orthorhombic InAlN2 (Pmc21, orthorhombic) by HSE06 → optical dielectric constant 5.22, refractive index 2.29, optical anisotropy Δn 0.059, reflectivity below the band gap 0.153, αe 7.13 Å³ per formula unit
tetragonal CuGaGeTe4 (I-4, tetragonal) by r²SCAN and r²SCAN+rVV10 → optical dielectric constant 13.0, lattice contribution to the permittivity ε_latt 2.03, refractive index 3.60, optical anisotropy Δn 0.026, reflectivity below the band gap 0.320, αe 38.7 Å³ per formula unit
triclinic Zr2MoO6 (P-1, triclinic) by HSE06 → optical dielectric constant 5.64, refractive index 2.38, optical anisotropy Δn 0.355, reflectivity below the band gap 0.166, αe 14.8 Å³ per formula unit
orthorhombic Mg5ZnN4 (Pmmn, orthorhombic) by r2SCAN → optical dielectric constant 5.29, lattice contribution to the permittivity ε_latt 8.70, refractive index 2.30, optical anisotropy Δn 0.104, reflectivity below the band gap 0.155, αe 17.0 Å³ per formula unit
cubic ZnBe3Te4 (P-43m, cubic) by r2SCAN → optical dielectric constant 7.11, lattice contribution to the permittivity ε_latt 1.72, refractive index 2.67, optical anisotropy Δn 0.000, reflectivity below the band gap 0.207, αe 30.9 Å³ per formula unit
CdAsP (I212121) by HSE06 → optical dielectric constant 10.3, refractive index 3.21, optical anisotropy Δn 0.404, reflectivity below the band gap 0.276, αe 12.9 Å³ per formula unit
triclinic ZnInGaTeS3 (P1, triclinic) by r²SCAN and r²SCAN+rVV10 → optical dielectric constant 6.31, lattice contribution to the permittivity ε_latt 3.39, refractive index 2.51, optical anisotropy Δn 0.060, reflectivity below the band gap 0.185, αe 26.5 Å³ per formula unit
trigonal SrZn2F6 (P-31m, trigonal) by HSE06 → optical dielectric constant 2.11, refractive index 1.45, optical anisotropy Δn 0.020, reflectivity below the band gap 0.034, αe 8.18 Å³ per formula unit
rhombohedral Ba2CuO2F (R-3m, rhombohedral) by HSE06 → optical dielectric constant 3.19, refractive index 1.79, optical anisotropy Δn 0.111, reflectivity below the band gap 0.080, αe 13.0 Å³ per formula unit
tetragonal BaFe2Se4 (I4/m, tetragonal) by r²SCAN and HSE06 (remark: has imaginary modes) → optical dielectric constant 7.42, refractive index 2.72, optical anisotropy Δn 0.427, reflectivity below the band gap 0.214, αe 29.7 Å³ per formula unit, highest longitudinal-optic (LO) polar mode frequency 300 cm⁻¹
monoclinic KSbB2O6 (Cc, monoclinic) by r2SCAN → optical dielectric constant 2.86, lattice contribution to the permittivity ε_latt 4.27, refractive index 1.69, optical anisotropy Δn 0.093, reflectivity below the band gap 0.066, αe 11.2 Å³ per formula unit
orthorhombic WOF3 (P212121, orthorhombic) by r²SCAN+U and HSE06 → optical dielectric constant 3.83, lattice contribution to the permittivity ε_latt 4.97, refractive index 1.96, optical anisotropy Δn 0.478, reflectivity below the band gap 0.105, αe 7.57 Å³ per formula unit
ScIn3S6 (R3) by HSE06 → optical dielectric constant 7.23, refractive index 2.69, optical anisotropy Δn 0.020, reflectivity below the band gap 0.210, αe 35.5 Å³ per formula unit
monoclinic MnCrF5 (C2/c, monoclinic) by HSE06 → optical dielectric constant 2.42, refractive index 1.56, optical anisotropy Δn 0.083, reflectivity below the band gap 0.047, αe 6.94 Å³ per formula unit
BiGa2Se4 (P4/nnc) by r²SCAN and r²SCAN+rVV10 → optical dielectric constant 7.98, lattice contribution to the permittivity ε_latt 8.10, refractive index 2.83, optical anisotropy Δn 0.060, reflectivity below the band gap 0.228, αe 31.5 Å³ per formula unit
trigonal LaMnCrO6 (P-31c, trigonal) by HSE06 → optical dielectric constant 6.09, refractive index 2.47, optical anisotropy Δn 0.437, reflectivity below the band gap 0.179, αe 16.5 Å³ per formula unit